First-principles data

With GGA-PBEsol, we obtain for Fe_Ni in orthorhombic NiTi4C2 (space group Cmcm, #63) (1 of 6 replaced) a density of states within about 0.4 eV of the Fermi level of 0.594 states/eV per atom.

Calculations on monoclinic Mo3S2SeTe3 (space group Cm, #8) with PBEsol+DMFT yield a largest lasting moment of a d shell in the paramagnet of 0.073 μB and a largest instantaneous moment of a d shell of 1.768 μB.

With SevenNet-0 (machine-learned potential), we obtain for orthorhombic Al5NiPt2Cu2 (space group Amm2, #38) a volume of 13.8 Å³ per atom.

With rev-vdW-DF2, we obtain for hexagonal GaCrNbC (space group P63mc, #186) a density of states within about 0.4 eV of the Fermi level of 0.692 states/eV per atom.

Calculations on tetragonal Ag2YBa (space group P4/mmm, #123) with r²SCAN yield a density of states within about 0.2 eV of the Fermi level of 0.834 states/eV per atom and a mean Fermi velocity of 4.317 10⁵ m/s.

Calculations on tetragonal ordered W1.5Mo1.5Pt (space group P-4m2, #115) with GGA-PBEsol yield a volume of 15.2 Å³ per atom.

With GGA-PBEsol, we obtain for neutral Sn_i in orthorhombic Sn5In3 (space group Pmmm, #47) (supercell size: 32 atoms) a density of states within about 0.4 eV of the Fermi level of 0.508 states/eV per atom.

Calculations on tetragonal In2RhIr (space group P4/mmm, #123) with HSEsol yield a density of states within about 0.4 eV of the Fermi level of 0.325 states/eV per atom.

Calculations on tetragonal AlCuCa (space group I4/mmm, #139) with GGA-PBEsol yield a bulk modulus of 52 GPa.

Calculations on a neutral Ga vacancy (site 1 of 3) in Ga3Al2N2P3 (space group Cm) (30-atom cell) with HISS yield a theoretical widest gap near the Fermi level of 0.795 eV, a theoretical gap between filled and empty levels of 0.795 eV, a net spin moment of the cell of 1 μB and a largest spin moment on one atom of 0.435 μB.

With r²SCAN, we obtain for trigonal WNb5C2N4 (space group P3m1, #156) a density of states within about 0.4 eV of the Fermi level of 0.281 states/eV per atom.

Calculations on a (010)-oriented surface of orthorhombic Nb2ScB4 (space group Immm, #71) (6.7 Å thick film) with r²SCAN yield a work function of 4.24 eV.